Calculated properties

Task: estimate the DFT (r2SCAN) result for neutral V_Zn (site 1 of 7) in Mg1 S5 Se3 Zn7 (Cm) (32-atom supercell, referenced to the pure elements).
Answer: E_f 4.05 eV

Q: What does PET-OMat-S (machine-learned potential) give for a neutral Cu-on-Co antisite in CuCo3Ni2S8 (R3m) (28-atom cell, from the pure elements)?
A: The E_f is 1.41 eV.

Task: estimate the DFT (r2SCAN) result for neutral V_Se (next to 2 Mg and 4 Pb) in Mg1 Pb1 Se2 (P-1) (32-atom supercell, referenced to the pure elements).
Answer: E_f 2.72 eV

Q: What does PET-OMat-S (machine-learned potential) give for neutral Hf_Al (next to 3 Al, 8 Co and 3 Hf) in Al2 Co3 Hf1 (P-3m1) (36-atom supercell, referenced to the pure elements)?
A: The E_f is 0.77 eV.

Q: What does DFT (r2SCAN) give for neutral Li_Sb in Li2 Pd1 Sb1 (F-43m) (32-atom supercell, referenced to the pure elements)?
A: The E_f is 1.72 eV.

Task: estimate the hybrid DFT (HSE06) result for neutral V_Sc in Ag1 Sc1 Te2 (R3m) (28-atom supercell, referenced to the pure elements) (remark: doubtful: it includes the strain energy of another functional's geometry).
Answer: E_f 5.91 eV

Q: What does hybrid DFT (HSE06) give for neutral V_Br in Br1 Cl1 Cs2 F2 (I4mm) (30-atom supercell, referenced to the pure elements)?
A: The E_f is 1.14 eV.

Q: What does WC give for neutral V_N in N1 Ta1 Ti3 (Pm-3m) (40-atom supercell, referenced to the pure elements) (remark: doubtful: it includes the strain energy of another functional's geometry)?
A: The E_f is 4.91 eV.